| Crystal | System | Method | Remark | Result |
|---|---|---|---|---|
| otherwise H-covered Ge(110) | reaction Cl* + H* → HCl(g) (recombinative desorption) at two top atoms that face each other across a trough (Ge-Cl and Sn-H), 1.36 nm² cell | rev-vdW-DF2//r²SCAN+rVV10 | r2SCAN+rVV10 missed its lab check on barriers; no saddle was found | energy barrier 1.61 eV |
| LaF3 surface with (0001) orientation | ligand transfer F* + Al(C2H5)3 → C2H5* + AlF(C2H5)2, which hands C2H5 to a top La atom (originally bonded to 9 F), 1.33 nm² cell | r²SCAN+rVV10 | this method missed its lab check on barriers; a higher saddle may lie on the way; a lower path may exist | intrinsic activation energy (relative to the adsorbed reactant) 1.58 eV; transition-state energy relative to the separated reactants -0.12 eV; reverse reaction barrier with the products still adsorbed 0.38 eV; overall barrier including desorption (largest rise from any state to a later one) 2.54 eV |
| clean InP(110) | reaction GaCl3(g) → GaCl2* + Cl* (dissociative adsorption; GaCl2 goes to the P atom and Cl to the In atom) at two bonded surface atoms (bare In and bare P), 1.47 nm² cell | ωB97M-V//r²SCAN+rVV10 | r2SCAN+rVV10 missed its lab check on barriers | activation barrier from the adsorbed state 0.83 eV; transition-state energy relative to the separated reactants -1.70 eV; E_a,rev 0.28 eV |
| fluorinated m-ZrO2(-111) with 18.0 F/nm² | ligand transfer F* + SiCl4 → Cl* + SiFCl3, which hands Cl to a top Zr atom (originally bonded to 5 F and 3 O; already with 2 Cl in place of as many F), 1.33 nm² cell | r²SCAN+rVV10 | this method missed its lab check on barriers; a higher saddle may lie on the way; a lower path may exist; the saddle may be that of another motion; the starting surface has a lower form; the surface is metastable, as it has a lower form | intrinsic activation energy (relative to the adsorbed reactant) 1.72 eV; transition-state energy relative to the separated reactants 1.24 eV; reverse reaction barrier with the products still adsorbed 1.35 eV; overall barrier including desorption (largest rise from any state to a later one) 1.72 eV |
| clean Si(001)-2×1 with +3.0% in-plane biaxial strain | reaction Ge (adatom) + Si (top layer) → Ge (top layer) + Si (adatom) (an adatom's exchange into the top layer), 2.51 nm² cell | rev-vdW-DF2//r²SCAN+rVV10 | not checked against measurements; a bare dimer is flat rather than buckled in some state; its electronic state is in doubt; on this stretched face a flat dimer may be lower | forward barrier, highest climb from a minimum to a saddle point 1.47 eV |
| hydroxylated α-cristobalite SiO2(101) (single silanols, 4.9 OH/nm²) | reaction O-Si(SiCl3)Cl2* + NH3 → O-SiCl2(NH2)* + SiHCl3 (co-reactant's ligand exchange; following O-H* + Si2Cl6 → O-Si(SiCl3)Cl2* + HCl; the grafted Si is bonded to one O of the surface; SiCl3 = trichlorosilyl), 1.63 nm² cell | HSE06-D3(BJ)//r²SCAN+rVV10 with a ωB97M-V cluster correction | r2SCAN+rVV10 missed its lab check on barriers | E_a (from the adsorbed state) 1.03 eV; transition-state energy relative to the separated reactants 0.38 eV; E(TS) − E(adsorbed products) 1.55 eV |
| otherwise clean GaAs(110) surface | reaction CH3* + H* → CH4(g) (recombinative desorption) at two top atoms that face each other across a trough (Ga-CH3 and As-H), 1.35 nm² cell | RPBE//r²SCAN+rVV10 | r2SCAN+rVV10 missed its lab check on barriers | energy barrier 1.17 eV; reverse activation barrier measured from the adsorbed final state 2.11 eV |
| H-Ge(110) surface with each top Ge atom singly terminated | etch step (*Ge)(*GeH)GeF2 + HF(g) + H2O(g) → (*GeH)GeF3 + *GeH + H2O(g) (HF breaking the Ge-Ge back bond, with H2O as the proton's relay; once the site has reacted with 1 HF), 1.36 nm² cell | RPBE//r²SCAN+rVV10 | r2SCAN+rVV10 missed its lab check on barriers; a higher saddle may lie on the way; other bonds change too | energy barrier from the adsorbed reactants to the transition state 4.78 eV; transition-state energy relative to the separated reactants 4.31 eV; E(TS) − E(adsorbed products) 3.81 eV |
| clean AlAs(001) c(4×4)β | reaction PH2C(CH3)3(g) → PHC(CH3)3* + H* (dissociative adsorption) at the two atoms of one dimer (bare As and bare As), the dimer is the middle one of its block, 1.28 nm² cell | HSE06-D3(BJ)//r²SCAN+rVV10 | r2SCAN+rVV10 missed its lab check on barriers | E_a (from the adsorbed state) 1.95 eV; transition-state energy relative to the separated reactants 1.35 eV; effective activation barrier E_eff (maximum height of any state above any preceding state) 1.95 eV |
| β-Si3N4(0001) facet functionalized with F at 6.0/nm² and NH at 6.0/nm² | ligand transfer F* + AlCl3 → Cl* + AlFCl2, which hands Cl to a top Si atom (originally bonded to 3 N and 1 F), 1.50 nm² cell | rev-vdW-DF2//r²SCAN+rVV10 | r2SCAN+rVV10 missed its lab check on barriers; a higher saddle may lie on the way; the saddle covers only part of the step; the saddle may be that of another motion | intrinsic activation energy (relative to the adsorbed reactant) 0.86 eV; transition-state energy relative to the separated reactants 0.00 eV; reverse reaction barrier with the products still adsorbed 0.57 eV; overall barrier including desorption (largest rise from any state to a later one) 1.20 eV |
| β-ZrF4(100) | ligand transfer F* + SiCl3(CH3) → Cl* + SiFCl2(CH3), which hands Cl to a top Zr atom (originally bonded to 6 F), 1.54 nm² cell | HSE06-D3(BJ)//r²SCAN+rVV10 | r2SCAN+rVV10 missed its lab check on barriers | intrinsic activation energy (relative to the adsorbed reactant) 0.88 eV; transition-state energy relative to the separated reactants 0.20 eV; reverse reaction barrier with the products still adsorbed 0.93 eV; overall barrier including desorption (largest rise from any state to a later one) 0.88 eV |
| MgF2 surface with (110) orientation | ligand transfer F* + GeCl4 → Cl* + GeFCl3, which hands Cl to a top Mg atom (originally bonded to 5 F), 1.58 nm² cell | rev-vdW-DF2//r²SCAN+rVV10 | r2SCAN+rVV10 missed its lab check on barriers; the products lie above the transition state; the saddle covers only part of the step | intrinsic activation energy (relative to the adsorbed reactant) 0.48 eV; transition-state energy relative to the separated reactants -0.12 eV |